Simulation summary

Formula & Symmetry & Functional & Volume per atom [A^3/atom] \\
\hline
orthorhombic Ta$_2$PtPd & No. 65 & BLYP & 17.2 \\